Within HSE06, LiTaFeGe in F-43m is found to have a computed Eg of 1.59 eV. Within r2SCAN, NpSi in Cmcm is found to have an electric field gradient (EFG) Vzz at silicon nuclei of -3.09 ×10²¹ V/m² and an asymmetry parameter η of the Si EFG tensor of 0.73. Sc3Ni2CuZn3 in P-62m was studied in r2SCAN, where its heat of formation equals -0.42 eV/atom. Within r2SCAN, SrMg6Ga4 in P-6m2 is found to have a resistivity–mean free path product along the worst axis of 25.3 ×10⁻¹⁶ Ω m².